| formula | space group | case | theory | bulk modulus [GPa] | experiment |
|---|---|---|---|---|---|
| fcc Ir | Fm-3m | - | PBEsol | 387 | bulk modulus 355 GPa (fcc) |
| tetragonal Hf2CN | P4/mmm, tetragonal | - | PET-OMAD-S (machine-learned potential) | 246 | - |
| trigonal AlGaN2 | P3m1, trigonal | -1.2% biaxial strain parallel to (0001) | PBEsol | 211 | - |
| trigonal InAuPdSb | P3m1, trigonal | - | PBEsol | 108 | - |
| tetragonal TaHfC2 | P4/mmm, tetragonal | 1/1 superlattice | PET-OMat-S (machine-learned potential) | 271 | - |
| CuAu-I AlGaAs2 | - | under uniaxial strain of +0.8% in the [001] direction | PBEsol | 70 | - |
| CaCN2 | R-3m | - | r2SCAN | 77 | - |
| YTe | P-6m2 | - | PBEsol | 66 | YTe (phase not stated): bulk modulus 67 GPa |
| tetragonal Al2GaP2As | I-4m2, tetragonal | - | PBEsol | 81 | - |
| cubic LiNa3Br4 | Pm-3m, cubic | - | PET-OMAD-S (machine-learned potential) | 22 | - |
| cubic B4SbP3 | P-43m, cubic | - | PET-OMAD-S (machine-learned potential) | 141 | - |
| cubic AuCs | Pm-3m, cubic | - | PBEsol | 15 | - |
| tetragonal Ag2Lu | I4/mmm, tetragonal | - | PBEsol | 96 | - |
| tetragonal Nb2TiCN2 | I4/mmm, tetragonal | - | PET-MAD-S 1.6 (machine-learned potential) | 245 | - |
| cubic RuMo2W | Fm-3m, cubic | - | PBEsol | 298 | - |
| inverse perovskite Ca3NTl | - | - | PBEsol | 53 | - |